DFT results

amorphous-phase InGaZnO4, O atom (neighbours Ga at 1.88 Å (which has 4 O), Zn at 2.04 Å (4 O), In at 2.11 Å (5 O), Zn at 2.37 Å (4 O); 2.05 Å from the defect) at an O vacancy (charge +2; the missing O was bonded to 2 In and 2 Zn; nearest metals Zn at 2.1 Å, In at 2.3 Å, In at 2.4 Å, Zn at 2.6 Å and Ga at 3.2 Å) / HSE06 on r2SCAN geometries (remark: such values missed their lab check; a learned potential made the glass; the sign means little, as η is near 1) / C_Q(¹⁷O) 3.62 MHz / quadrupolar asymmetry 0.78